r2SCAN with HSE06 band edges predicts that carbon substituting for oxygen (C_O) in Ag25Bi3O18 in P-3 (site 6g at 0.08 0.17 0.7, in equilibrium with the phases into which the crystal would decompose) (remark: further charges may be stable) has a defect formation energy of the +2 charge state for E_F at the valence band edge of 4.86 eV.
r2SCAN gives a (110)-oriented Ag2BeGeS4 surface in I-4 (a half-occupied layer of AgBe termination above S) a specific surface energy of 0.65 J/m².
r2SCAN predicts that a (010)-oriented orthorhombic N2SiZn surface in Pna2_1 (N termination above ZnSi, from the bulk band edges) has a valence band maximum below the vacuum level of 6.58 eV.
r2SCAN with HSE06 band edges predicts that a sulfur self-interstitial (S_i) in ordered BeSe0.5S0.5 in I-42d has an unpaired electron count at charge +2 of 0.00, an unpaired electron count at charge +1 of 1, an unpaired electron count at charge 0 of 0.00 and an unpaired electron count at charge -2 of 0.00.